Computed values

formula; symmetry; case; method; remark; result
Ge (germanium); Fd-3m; intrinsic stacking fault (ISF) on (111), supercell of reduced length; HSE06 on r2SCAN geometries; the same calculation in r2SCAN missed its lab check on alloys; fault energy per unit area 68.9 mJ/m²
(101) surface of α-cristobalite SiO2 with a single-silanol density of 4.9 nm⁻²; -; ordered monolayer of the silanetriol C6H8O3Si (O-H* + R-Si(OH)3 → O-Si(OH)2R* + H2O, R = phenyl), grafting density 2.45 molecules/nm², 1 per simulation cell; rev-vdW-DF2; the silanes aren't cross-linked; "mean number of surface anchoring bonds 1 per molecule; adsorbate–surface Si–O bond length 1.66 Å"
rutile TiO2 codoped with 1 Al_Ti and 1 Cl_O per 16 f.u.; -; minimum-energy configuration among those examined, no residual stress, sp. gr. Cm, rutile parent-cell axes (a ≤ b); r2SCAN+rVV10; "not checked against measurements; the rutile cell can't hold a distortion that may lower it; undoped rutile TiO2 comes out much too soft; includes local shifts around the defects"; "average a-axis polar displacement of titanium atoms 0.003 Å; site-averaged Ti polar displacement δ_b 0.003 Å; average c-axis polar displacement of titanium atoms 0.010 Å"
hydrogenated amorphous SiC with 42 atomic percent hydrogen (simulated as Si40C44H60); -; one CH4 molecule; r2SCAN+rVV10; "not checked against measurements; the glass is a bond-switching model"; "solution energy E_sol at the lowest-energy site (gas-phase reference, negative = bound, median over 5 simulation cells) 0.09 eV; median solution energy over 5 cells with zero-point correction (most favourable site in each, relative to the free gas, negative if bound) 0.18 eV"
Mo + Os system (two neutral atoms in free space); -; pair energy minus the sum of the isolated-atom energies, lowest state found; scalar-relativistic CCSD(T); "not checked against measurements; lacks spin-orbit coupling, which matters here"; "two-body interaction energy at 1.2 Å separation 79.92 eV; two-body interaction energy at 1.3 Å separation 45.81 eV; two-body interaction energy at 1.4 Å separation 24.84 eV; two-body interaction energy at 1.5 Å separation 12.06 eV; two-body interaction energy at 2 Å separation -3.210 eV"
ordered In0.125Al0.875N; Cm; chromium at the aluminum position, ordered-alloy cell, site 4b, N coordination number 4, mean interatomic distance to these N atoms 1.89 Å; HSE06 hybrid DFT; "less sure for a partly filled d or f shell; the host's gap may be too narrow; this method missed its lab check"; "charge-state transition level (+1/0) referenced to the VBM 2.26 eV; donor ionization energy (+1/0) 2.29 eV; acceptor ionization energy (0/-1) 3.61 eV; charge-state transition level (0/-1) under the CBM 0.94 eV"
Lu-doped antipolar orthorhombic Pbca Hf0.5Zr0.5O2 with 6.25% Lu on the cation sites and 1.56% charge-compensating O vacancies on the O sites; -; zero external stress, random alloy modelled by one Hf15Zr15Lu2O63 SQS; DFT (PBEsol); not checked against measurements; "shortest pseudocubic lattice parameter 5.018 Å; b_pc (a_pc ≤ b_pc ≤ c_pc) 5.082 Å; longest pseudocubic lattice constant 5.240 Å"
dissociative electron capture by CN to give N + C⁻ in the gas phase; -; parent molecule: cyano radical; PBE0-D3(BJ)//ωB97X-D3(BJ); not checked against measurements; reaction threshold energy from thermochemistry at 0 K 6.20 eV
a Si vacancy near the interface of SiO2 on 4H-SiC(11-20); -; 0.7 Å into the 4H-SiC from interface 2, at a site bonded to 3 C + 1 O; r2SCAN meta-GGA; "one site in one model; shallow levels aren't counted; the defect moves or rebonds away from this site; includes a wider rearrangement of the stack; probably a metastable form"; "thermodynamically stable charge state with E_F at the 4H-SiC valence band maximum 2 e; stable charge state at the CBM of 4H-SiC -2 e"
Cu(111) (clean surface); -; reaction MoO2Br2 → MoO2Br* + Br*, A = 0.88 nm² per cell; r2SCAN+rVV10; "a structure isn't fully relaxed; an unconfirmed saddle"; lower bound on ν_imag of the transition state 21 cm⁻¹
hydrogen transfer from adsorbed H2O to the Si-terminated (10-11) surface of hexagonal MoSi2 to form adsorbed OH; -; -; optB88-vdW//rev-vdW-DF2; not checked against measurements; surface reaction energy ΔE, each adsorbate in its own cell -1.27 eV
atomic O on free-standing single-layer WSe2; -; surface coverage 0.66 /nm²; r2SCAN+rVV10; -; shortest bond from adsorbate O to surface W 1.99 Å
one Cu atom on free-standing pristine graphene, at 2% biaxial tension; -; where it lands, in a periodic sheet of 72 atoms; r2SCAN+rVV10; -; electron work function at the surface on the atom's side 4.34 eV
solution-phase reaction Ti(OH)3(NHTi(OH)3) + H3PO4 = Ti(OH)3(OP(O)(OH)2) + Ti(OH)3(NH2) (as written, in water); -; pure water as a continuum only, non-dissociated solutes at 1 mol/L; ωB97M-V/C-PCM//B3LYP-D4; checked against only a few measurements; G(products) − G(reactants) at 25 °C -87.7 kJ/mol
V + Au system (two neutral atoms in free space); -; pair energy minus the sum of the isolated-atom energies, lowest state found; scalar-relativistic CCSD(T); not checked against measurements; "two-body interaction energy at 1.4 Å separation 24.57 eV; two-body interaction energy at 1.6 Å separation 9.215 eV; two-body interaction energy at 1.8 Å separation 2.323 eV; two-body interaction energy at 2 Å separation -0.740 eV; two-body interaction energy at 2.2 Å separation -2.054 eV"
V_O defect in amorphous In-Ga-Zn oxide, In/Ga/Zn = 3/1/1; -; site mean; DD-PBE0 + transition-state theory with r2SCAN prefactors; "a learned potential made the glass; not checked against measurements"; "log10 of the vacancy hop rate (s⁻¹), lowest-barrier hop, charge state +2, 100 °C 5.2; log10 of the vacancy hop rate (s⁻¹), lowest-barrier hop, charge state +2, 250 °C 7.4; log10 of the vacancy hop rate (s⁻¹), lowest-barrier hop, charge state +2, 400 °C 8.7"
cyclic CH2CH2CH2CH2CH2CH2 adsorbed on the Ir(211) surface; -; -; detailed balance with unit sticking on r2SCAN+rVV10//rev-vdW-DF2; the same calculation in rev-vdW-DF2 missed its lab check on binding energies; "log10 of the desorption rate constant in s⁻¹ at 200 °C 4.1; log10 of the desorption rate constant in s⁻¹ at 300 °C 6.1; log10 of the desorption rate constant in s⁻¹ at 400 °C 7.4"
otherwise H-covered Si(110); -; reaction SiHCl3(g) → SiCl3* + H* (dissociative adsorption) at two bonded surface atoms (bare Si and bare Si), 1.25 nm² cell; transition-state theory on r2SCAN+rVV10; this method missed its lab check on barriers; "log10 of the reaction rate per free site in s⁻¹ from the gas at 1 Torr and 400 °C -0.8; log10 of the reaction rate per free site in s⁻¹ from the gas at 1 Torr and 600 °C -0.3; log10 of the reaction rate per free site in s⁻¹ from the gas at 1 Torr and 800 °C 0.0; log10 of the reaction rate per free site in s⁻¹ from the gas at 1 Torr and 1000 °C 0.3; base-10 logarithm of the rate constant (s⁻¹) at 400 °C, with the adsorbed state as the initial state 7.7; base-10 logarithm of the rate constant (s⁻¹) at 600 °C, with the adsorbed state as the initial state 8.6"
amorphous HfO2 with 6.7 OH/nm²; -; "reaction O-H* + HfCp2Me2 → O-Hf(C5H5)2Me* + CH4 (HfCp2Me2 = bis(cyclopentadienyl)dimethylhafnium) at a full inhibitor layer of aniline (bound by aniline + OH* → C6H6N* + H2O; 4.2 per nm²), surface cell area 1.19 nm², p = 10 Pa"; transition-state theory on HSE06-D3(BJ)//r2SCAN+rVV10; "not checked against measurements; from a constrained structure, not a true saddle; one patch of a glass that a learned potential made; the final products' energy is unknown; with estimated vibrations"; "common logarithm of the net per-site reaction rate in s⁻¹ at 150 °C, competition from other reactions ignored -65.1; common logarithm of the net per-site reaction rate in s⁻¹ at 250 °C, competition from other reactions ignored -53.2; common logarithm of the net per-site reaction rate in s⁻¹ at 350 °C, competition from other reactions ignored -45.1"
surface pair a-Si3N4 (NH2 at 4.3 nm⁻², NH at 4.3 nm⁻²) versus a-SiO2 (OH at 4.1 nm⁻²); -; initial uptake of dichlorobis(cyclopentadienyl)hafnium with no inhibitor, 10 Pa precursor partial pressure; transition-state theory on r2SCAN+rVV10 (no better than guessing on published processes); "this method missed its lab check on sticking probabilities; first steps on ideal surfaces, not a film's selectivity; one patch of a glass that a learned potential made; the limits are for a further step that takes 1 s or no time; the reference surface relaxed to a lower form; the slab has a lower form; this approach missed its lab check on selectivity; uptake on SiO2 may be too low"; "log₁₀ of uptake rate on Si3N4 over SiO2 (lower limit, 150 °C) -8.2; log10(r_Si3N4/r_SiO2) upper bound (150 °C) -6.1"
*Ni(PF3)4 → *Ni(PF3)3 + *PF3 on the Si-terminated (111) facet of NiSi2; -; -; optB88-vdW//rev-vdW-DF2; "the same calculation in rev-vdW-DF2 missed its lab check; only an estimate, as no saddle converged"; "activation energy (E_a) relative to the adsorbed reactant state 1.22 eV; transition-state level on the energy profile, with the gas-phase reactant as zero 0.53 eV"
perovskite BaZrO3 with 4 Ca for Ba in 8 formula units; -; one quasi-random cell, stress-free, space group Pm, pseudocubic axes a ≤ b ≤ c; PBEsol on r2SCAN+rVV10 geometries; not checked against measurements; "mean Zr Born charge Z* parallel to a 5.97 e; mean Born charge of zirconium in the b direction 5.85 e; ⟨Z*_cc⟩ of Zr 5.97 e; mean O Born charge Z* parallel to a -2.86 e; mean Born charge of oxygen in the b direction -2.81 e; ⟨Z*_cc⟩ of O -2.88 e"
TiN(001)–amorphous HfO2–TiN(001) junction with O added at an areal density of 5.2 nm⁻²; -; "O atom (bonded to 4 Hf at 2.03 to 2.54 Å; 0.2 Å from the defect's centre; 4.2 Å into the amorphous HfO2 from the electrode's outer plane) at an O vacancy (4.2 Å into the amorphous HfO2 from the electrode's outer plane) in a stack"; r2SCAN ΔSCF; "atoms' shifts narrowly missed their lab check; one small model of the interface; the stack has a lower, rebuilt form; includes a wider rearrangement of the stack; atoms move off their sites; the defect has rebonded away from its first site; the oxide's binding energies are probably too high"; E_B(O 1s) relative to E_F, calibrated to one measured peak 530.43 eV
OH/NH-terminated β-Si3N4(0001) (6.0 and 6.0 nm⁻², respectively); -; ordered monolayer of the silanetriol C11H26O4Si (O-H* + R-Si(OH)3 → O-Si(OH)2R* + H2O, R = 11-hydroxyundecyl); optB88-vdW on rev-vdW-DF2 geometries; "not checked against measurements; the silanes aren't cross-linked; a small difference, which magnifies errors"; differential reaction energy per molecule from 2.00 to 4.00 molecules/nm² (negative = favorable) -1.2 eV